Q: What does HSE06 with spin–orbit coupling give for holes in Mg2HgTe3 [Cc]?
A: The thermopower S with 1e+18 carriers/cm³ at 900 K is 660 μV K⁻¹, the thermopower S with 1e+19 carriers/cm³ at 900 K is 462 μV K⁻¹, the thermopower S with 1e+20 carriers/cm³ at 900 K is 268 μV K⁻¹ and the thermopower S with 1e+21 carriers/cm³ at 900 K is 101 μV K⁻¹.

Q: What does r²SCAN with spin–orbit coupling give for electrons in Sr2MgWN4 [Pmmn]?
A: The thermopower S with 1e+18 carriers/cm³ at 900 K is -672 μV K⁻¹, the thermopower S with 1e+19 carriers/cm³ at 900 K is -474 μV K⁻¹, the thermopower S with 1e+20 carriers/cm³ at 900 K is -277 μV K⁻¹ and the thermopower S with 1e+21 carriers/cm³ at 900 K is -98 μV K⁻¹.

Task: estimate the HSE06 with spin–orbit coupling result for hole carriers in Ba₅Sb₂O₂ [#123].
Answer: thermopower S with 1e+18 carriers/cm³ at 900 K 386 μV K⁻¹, thermopower S with 1e+19 carriers/cm³ at 900 K 337 μV K⁻¹, thermopower S with 1e+20 carriers/cm³ at 900 K 172 μV K⁻¹ and thermopower S with 1e+21 carriers/cm³ at 900 K 62 μV K⁻¹

Task: estimate the HSE06 with spin–orbit coupling result for electrons in GaF3 [R-3c].
Answer: thermopower S with 1e+18 carriers/cm³ at 900 K -547 μV K⁻¹, thermopower S with 1e+19 carriers/cm³ at 900 K -350 μV K⁻¹ and thermopower S with 1e+20 carriers/cm³ at 900 K -166 μV K⁻¹

Q: What does HSE06 with spin–orbit coupling give for electrons in YbIn2Se4 [Cccm]?
A: The thermopower S with 1e+18 carriers/cm³ at 900 K is -490 μV K⁻¹, the thermopower S with 1e+19 carriers/cm³ at 900 K is -442 μV K⁻¹, the thermopower S with 1e+20 carriers/cm³ at 900 K is -273 μV K⁻¹ and the thermopower S with 1e+21 carriers/cm³ at 900 K is -92 μV K⁻¹.

Q: What does r²SCAN with spin–orbit coupling give for CB electrons in SrGa₂O(BO₃)₂ [#155]?
A: The thermopower S with 1e+18 carriers/cm³ at 900 K is -560 μV K⁻¹, the thermopower S with 1e+19 carriers/cm³ at 900 K is -364 μV K⁻¹ and the thermopower S with 1e+20 carriers/cm³ at 900 K is -177 μV K⁻¹.

Q: What does HSE06 with spin–orbit coupling give for hole carriers in strontium magnesium fluoride SrMgF₄ [#36] (remark: The holes are so heavy that they may hop rather than move in bands, which the calculation assumes)?
A: The thermopower S with 1e+18 carriers/cm³ at 900 K is 896 μV K⁻¹, the thermopower S with 1e+19 carriers/cm³ at 900 K is 698 μV K⁻¹, the thermopower S with 1e+20 carriers/cm³ at 900 K is 500 μV K⁻¹ and the thermopower S with 1e+21 carriers/cm³ at 900 K is 302 μV K⁻¹.

Q: What does r²SCAN with spin–orbit coupling give for hole carriers in CdAlAsSe [#160]?
A: The thermopower S with 1e+18 carriers/cm³ at 900 K is 659 μV K⁻¹, the thermopower S with 1e+19 carriers/cm³ at 900 K is 462 μV K⁻¹, the thermopower S with 1e+20 carriers/cm³ at 900 K is 276 μV K⁻¹ and the thermopower S with 1e+21 carriers/cm³ at 900 K is 128 μV K⁻¹.

Q: What does r²SCAN with spin–orbit coupling give for CB electrons in lanthanum bismuth oxide La₃BiO₇ [#63]?
A: The thermopower S with 1e+18 carriers/cm³ at 900 K is -607 μV K⁻¹, the thermopower S with 1e+19 carriers/cm³ at 900 K is -410 μV K⁻¹, the thermopower S with 1e+20 carriers/cm³ at 900 K is -220 μV K⁻¹ and the thermopower S with 1e+21 carriers/cm³ at 900 K is -71 μV K⁻¹.

Task: estimate the r²SCAN with spin–orbit coupling result for holes in SnGeO3 [R-3].
Answer: thermopower S with 1e+18 carriers/cm³ at 900 K 560 μV K⁻¹, thermopower S with 1e+19 carriers/cm³ at 900 K 364 μV K⁻¹, thermopower S with 1e+20 carriers/cm³ at 900 K 180 μV K⁻¹ and thermopower S with 1e+21 carriers/cm³ at 900 K 72 μV K⁻¹

Task: estimate the HSE06 with spin–orbit coupling result for CB electrons in tungsten molybdenum selenide WMoSe₄ [#35].
Answer: thermopower S with 1e+18 carriers/cm³ at 900 K -732 μV K⁻¹, thermopower S with 1e+19 carriers/cm³ at 900 K -534 μV K⁻¹, thermopower S with 1e+20 carriers/cm³ at 900 K -340 μV K⁻¹ and thermopower S with 1e+21 carriers/cm³ at 900 K -166 μV K⁻¹

Task: estimate the HSE06 with spin–orbit coupling result for CB electrons in SnGe₃S₄ [#6].
Answer: thermopower S with 1e+18 carriers/cm³ at 900 K -663 μV K⁻¹, thermopower S with 1e+19 carriers/cm³ at 900 K -466 μV K⁻¹, thermopower S with 1e+20 carriers/cm³ at 900 K -272 μV K⁻¹ and thermopower S with 1e+21 carriers/cm³ at 900 K -114 μV K⁻¹

Q: What does r²SCAN with spin–orbit coupling give for holes in Na2UW2O10 [P-1]?
A: The thermopower S with 1e+18 carriers/cm³ at 900 K is 744 μV K⁻¹, the thermopower S with 1e+19 carriers/cm³ at 900 K is 546 μV K⁻¹, the thermopower S with 1e+20 carriers/cm³ at 900 K is 347 μV K⁻¹ and the thermopower S with 1e+21 carriers/cm³ at 900 K is 147 μV K⁻¹.

Q: What does r²SCAN with spin–orbit coupling give for electrons in PbS2 [Pa-3] (remark: The undoped crystal's own electrons and holes change the coefficient by 10 μV/K or more up to 10¹⁸ per cm³ at 600 K and up to 10¹⁹ at 900 K, and the second set's often at heavier doping and lower temperature too. Those values, of which some even have their sign reversed, hang on the gap, and on giving electrons and holes the same relaxation time. r2SCAN usually makes a gap too narrow. HSE06 gives these bands a gap of 1.00 eV)?
A: The thermopower S with 1e+18 carriers/cm³ at 900 K is 260 μV K⁻¹, the thermopower S with 1e+19 carriers/cm³ at 900 K is -328 μV K⁻¹, the thermopower S with 1e+20 carriers/cm³ at 900 K is -384 μV K⁻¹ and the thermopower S with 1e+21 carriers/cm³ at 900 K is -190 μV K⁻¹.

Q: What does r²SCAN with spin–orbit coupling give for CB electrons in brannerite-type CdV₂O₆?
A: The thermopower S with 1e+18 carriers/cm³ at 900 K is -863 μV K⁻¹, the thermopower S with 1e+19 carriers/cm³ at 900 K is -665 μV K⁻¹, the thermopower S with 1e+20 carriers/cm³ at 900 K is -467 μV K⁻¹ and the thermopower S with 1e+21 carriers/cm³ at 900 K is -270 μV K⁻¹.

Q: What does r²SCAN with spin–orbit coupling give for hole carriers in yttrium rhodium germanide YRhGe₂ [#71] (remark: The undoped crystal's own electrons and holes change the coefficient by 10 μV/K or more up to 10²¹ per cm³ at 300 K, up to 10²¹ at 600 K and up to 10²¹ at 900 K, and the second set's often at heavier doping and lower temperature too. Those values, of which some even have their sign reversed, hang on the overlap, and on giving electrons and holes the same relaxation time)?
A: The thermopower S with 1e+18 carriers/cm³ at 900 K is -7 μV K⁻¹, the thermopower S with 1e+19 carriers/cm³ at 900 K is -7 μV K⁻¹, the thermopower S with 1e+20 carriers/cm³ at 900 K is -7 μV K⁻¹ and the thermopower S with 1e+21 carriers/cm³ at 900 K is -5 μV K⁻¹.